Calculated properties

Pd8 Pt1 in I4/mmm / PBE / energy of formation -0.01 eV per atom
FeCoSb4 in C2/m / PBE / energy of formation -0.09 eV per atom
N1 O2 in Cm / r2SCAN+D4 / energy of formation -0.13 eV per atom
KZn3InO5 in R3m / r²SCAN / energy of formation -1.70 eV per atom